We ran r²SCAN+U on a (100)-oriented tetragonal K2FeP2O7 surface (No. 113) (terminated by O over K) and found that its empty surface states below conduction bottom is 0.30 eV and its tensile surface stress averaged over directions is 0.6 N/m.
When N on Se's site next to N on Se's site in zinc-blende ZnSe (F-43m) is calculated with HSE06 hybrid DFT, the binding energy (positive if they attract) (Fermi level at the valence band's top) is 3.50 eV, the binding energy (positive if they attract) (Fermi level at mid-gap) is -0.57 eV, the binding energy (positive if they attract) (Fermi level at the conduction band's bottom) is -0.57 eV and the binding energy (positive if they attract) (between neutral defects) is 0.19 eV.